PtAl [No. 198], suspended (100)-oriented film, 0.24 nm in thickness,, 2 atomic layers, both surfaces Al/Pt-terminated and cleaved 0.92 Å above the next Al/Pt layer by RPBE on rescaled r2SCAN geometries (remark: this method missed its lab check on elements' work functions) -> work function Φ 4.80 eV
outward N diffusion at Al3Sc(111) (Al/Sc termination), N_sub → N_ads between lowest-energy sites, starting depth ≤ 2.15 Å, weakest-bound of 4 adatoms per cell (4.6 nm⁻²), the rest coadsorbed by BEEF-vdW + harmonic transition-state theory on rescaled rev-vdW-DF2 geometries and vibrations (remark: not checked against measurements) -> log10 k (k in s⁻¹) at 200 °C 5.6, log10 k (k in s⁻¹) at 300 °C 6.9, log10 k (k in s⁻¹) at 400 °C 7.8
Zr2Au2In [No. 127], r2SCAN lattice parameters and atomic positions by LAK -> vF (Fermi-surface average) 4.69 ×10⁵ m/s
[Ga(C2H3N3)2(H2O)4]³⁺(aq), octahedral, singlet, ligand bound by 2 ring N, protonated at ring N ×2; ligand, in any protonation state: 1,2,4-triazole by ωB97M-V/SMD//B3LYP-D4 with no outer waters -> Ga–N(ring) Wiberg bond index 0.46, min. Ga–O(aqua) Wiberg bond order (WBO) 0.38, highest Wiberg bond index (WBI) between Ga and a coordinated water molecule 0.40
bare ruthenium(0001), tetrakis(dimethylamido)titanium adsorbed on a full inhibitor layer of bis(dimethylamino)dimethylsilane (bound by SiMe2(NMe2)2 → SiC6H17N2* + ½ H2; 1.9 per nm²), less one molecule per cell,, A = 1.57 nm² per cell by r2SCAN+rVV10 (remark: it binds more strongly between the inhibitors) -> shortest distance from the molecule's H to the surface's Ru 2.28 angstrom, Δz of the precursor's Ti from the undisturbed layer's top heavy atom, positive above it 0.6 angstrom, net QTAIM (Bader) charge of the adsorbed species -0.05 e
a-In-Ga-O (cation ratio In:Ga = 1:5), Ga atom (neighbours O at 1.83, 1.84, 1.88 and 1.94 Å; nearest metal Ga at 2.80 Å; 2.63 Å from the defect) at interstitial H (charge 0; as H on metal; nearest metals Ga at 2.1 Å, Ga at 2.1 Å, Ga at 2.6 Å, Ga at 3.0 Å and Ga at 3.1 Å) by LAK on r2SCAN geometries (remark: a learned potential made the glass; the isotropic part lacks core polarization; this form is never the stable one in HSE06) -> Fermi contact term of the ⁶⁹Ga nucleus -28.2 MHz, gallium-69 principal hyperfine value of least magnitude -27.5 MHz, intermediate-magnitude ⁶⁹Ga A-tensor principal component -27.9 MHz, gallium-69 principal hyperfine parameter A of largest magnitude -29.1 MHz
alpha-Al2O3 [No. 167], fluorine-on-oxygen substitution, q = -1, F displaced from the lattice site on relaxation, similar to a vacancy–interstitial complex by r²SCAN -> F self-force constant along the softest principal axis 8.2 eV/Å², intermediate principal on-site spring constant k_mid of fluorine 11.1 eV/Å², on-site IFC of F (stiffest axis) 21.6 eV/Å²
Si + Pt system (two neutral atoms in free space), CM-frame energies, classical scattering off the repulsive wall of the lowest electronic state found by scalar-relativistic ωB97M-V (remark: not checked against measurements) -> momentum transfer cross-section σmt at a collision energy of 100 eV 3.91 Å², momentum transfer cross-section σmt at a collision energy of 300 eV 2.48 Å², momentum transfer cross-section σmt at a collision energy of 1000 eV 1.31 Å², momentum transfer cross-section σmt at a collision energy of 3000 eV 0.664 Å²